Calculated properties

Sr<sub>2</sub>Mg<sub>2</sub>Ag<sub>3</sub>AuZn<sub>2</sub> [C2] by DFT-PBEsol → mean distance from Ag to its 5 nearest neighbours 2.795 Å, mean distance from Au to its 5 nearest neighbours 2.769 Å